First-principles data

| crystal | symmetry | system | functional | remark | result |
|---|---|---|---|---|---|
| ordered Hf$_{0.5}$Zr$_{0.5}$Se$_{2}$ | - | 2D form, in-plane uniaxial ε = +2.4%, ⊥ shortest lattice translation | MACE-MPA-0+D3(BJ) (machine-learned potential) | - | energy difference ΔE with respect to the unstrained lattice 4.665 meV per atom; uniaxial membrane stress (negative in compression) 1.487 N/m |
| Ba3SrBi2 | Immm | +1.5% biaxial strain in the (010) plane, other dimensions held | PET-OMat-S (machine-learned potential) | - | energy difference ΔE with respect to the unstrained lattice 3.264 meV per atom; average of the two in-plane principal stresses (tension taken as positive) 0.742 GPa |
| Mn$_{3}$NiN | Pm-3m, #221 | -1.5% [001] uniaxial strain | SevenNet-l3i5 (machine-learned potential) | - | energy difference ΔE with respect to the unstrained lattice 1.009 meV per atom; axial stress under uniaxial loading (tensile positive) -2.119 GPa |
| NiAg2Al5 | Pmm2 | +2.4% biaxial strain in the (001) plane | DFT (PBEsol) | doubtful | energy difference ΔE with respect to the unstrained lattice 7.293 meV per atom |